DFT results

compound; symmetry; case; method; remark; result
MoMnBa2O6; Fm-3m, cubic; under biaxial strain of +4.5% in the (001) plane, other dimensions fixed; MACE-MPA-0+D3(BJ) (machine-learned potential); -; "energy relative to the unstrained cell 41.71 meV/atom; mean in-plane stress, positive in tension 9.314 GPa"
VTiGe4; F222, orthorhombic; (001) plane strained biaxially by -2.4%; PBEsol; doubtful; energy relative to the unstrained cell 14.83 meV/atom
ZrHf2S4Se2; -; sheet, uniaxially strained by +0.8% along a shortest lattice vector; r2SCAN; -; "energy relative to the unstrained cell 0.571 meV/atom; uniaxial stress, positive in tension 0.629 N/m"
Re7W; Pmmm, orthorhombic; +1.5% axial strain in the [100] direction; SevenNet-0 (machine-learned potential); -; "energy relative to the unstrained cell 1.013 meV/atom; uniaxial stress, positive in tension 1.417 GPa"
TiO2; Pnma, orthorhombic; (001) plane strained biaxially by -4.5%; MACE-MPA-0 (machine-learned potential); doubtful; "energy relative to the unstrained cell 15.05 meV/atom; mean in-plane stress, positive in tension -1.617 GPa"
Hg2Zn2Se3Te; Pm, monoclinic; -2.4% axial strain in the [100] direction; Stillinger-Weber (force field); -; "energy relative to the unstrained cell 3.339 meV/atom; uniaxial stress, positive in tension -1.621 GPa"
TiZrBa2O6; P4/mmm, tetragonal; +1% axial strain in the [001] direction; r2SCAN; -; "energy relative to the unstrained cell 1.147 meV/atom; uniaxial stress, positive in tension 2.609 GPa"
ordered In0.5Ga0.5Se; -; sheet, uniaxially strained by +3.2% along a shortest lattice vector; PBE; -; "energy relative to the unstrained cell 5.101 meV/atom; uniaxial stress, positive in tension 1.568 N/m"
4H-SiC; P63mc, hexagonal; (0001) plane strained biaxially by -3%; MEAM (force field); -; "energy relative to the unstrained cell 35.76 meV/atom; mean in-plane stress, positive in tension -18.32 GPa"
Sn2Cu3Co3; Pmm2, orthorhombic; uniaxially strained by +2.4% along [100], zero transverse strain; SevenNet-0 (machine-learned potential); -; "energy relative to the unstrained cell 3.744 meV/atom; uniaxial stress, positive in tension 3.519 GPa"
InBP2; P-4m2, tetragonal; (001) plane strained biaxially by +2%; PBE+D4; -; "energy relative to the unstrained cell 6.929 meV/atom; mean in-plane stress, positive in tension 3.119 GPa"
Al2AsN; Cm, monoclinic; (010) plane strained biaxially by -1%; r2SCAN; -; "energy relative to the unstrained cell 2.053 meV/atom; mean in-plane stress, positive in tension -2.060 GPa"
YScAlN3; P3m1; +1% biaxial strain in the (0001) plane; PBEsol; -; "energy relative to the unstrained cell 3.020 meV/atom; mean in-plane stress, positive in tension 4.417 GPa"
AlGa2ScO6; R3, rhombohedral; (0001) plane strained biaxially by -1%; CHGNet 0.3.0 (machine-learned potential); -; "energy relative to the unstrained cell 2.375 meV/atom; mean in-plane stress, positive in tension -3.860 GPa"
ordered Ge0.125Si0.875; C2/m, monoclinic; (010) plane strained biaxially by +0.75%; Tersoff (force field); -; "energy relative to the unstrained cell 1.408 meV/atom; mean in-plane stress, positive in tension 1.452 GPa"
NiPtGe2; Pmc21, orthorhombic; (001) plane strained biaxially by -1.2%; PET-MAD-S 1.6 (machine-learned potential); -; "energy relative to the unstrained cell 1.848 meV/atom; mean in-plane stress, positive in tension -1.714 GPa"